formula; space group; theory; result
Ca7Tl2PbN2; Cmmm; r2SCAN; "unscreened Drude plasma frequency ħω_p 2.90 eV; lowest bare plasma energy over all polarisations 1.76 eV; lowest-energy plasmon 10.02 eV; solar absorptance αs (opaque) 57 %; daylight transmittance of a 10 nm film 33 %; bandwidth of hyperbolic dispersion 0.57 eV"
tetragonal In3Au4; I4/mmm, no. 139; r2SCAN; "orbital-resolved DOS at EF for Au 5d (eV⁻¹ per Au atom) 0.070; orbital-resolved DOS at EF for In 5s (eV⁻¹ per In atom) 0.12; orbital-resolved DOS at EF for In 5p (eV⁻¹ per In atom) 0.27"
monoclinic FeNiCuTe3; P21/m, no. 11; r²SCAN+rVV10; "orbital-resolved DOS at EF for Cu 3d (eV⁻¹ per Cu atom) 0.17; orbital-resolved DOS at EF for Ni 3d (eV⁻¹ per Ni atom) 0.52; orbital-resolved DOS at EF for Fe 3d (eV⁻¹ per Fe atom) 0.61; orbital-resolved DOS at EF for Te 5s (eV⁻¹ per Te atom) 0.009; orbital-resolved DOS at EF for Te 5p (eV⁻¹ per Te atom) 0.48"
tetragonal NiCu2Ge; I4/mmm, no. 139; r2SCAN; "zz component of the Cu electric-field-gradient tensor in its principal axis system 0.84 ×10²¹ V/m²; asymmetry parameter of the electric field gradient at Cu 0.00; Cu quadrupolar coupling constant CQ (absolute value) 4.45 MHz; frequency of the uppermost Cu NQR line 2.23 MHz; zz component of the Ni electric-field-gradient tensor in its principal axis system -6.93 ×10²¹ V/m²; asymmetry parameter of the electric field gradient at Ni 0.00"